First-principles data

Calculations on substitutional Zr on the Ge site (Zr_Ge) in cristobalite-like GeSe2 (I-42d) with DD-RSH-CAM yield a distance from the Zr atom to its nearest neighbour, Se (charge +2) of 2.55 Å, a displacement of the Zr atom from the lattice site (charge +2) of 1.88 Å, a distance from the Zr atom to its nearest neighbour, Se (charge 0) of 2.52 Å, a displacement of the Zr atom from the lattice site (charge 0) of 0.02 Å, a distance from the Zr atom to its nearest neighbour, Se (charge -2) of 2.57 Å and a displacement of the Zr atom from the lattice site (charge -2) of 0.44 Å.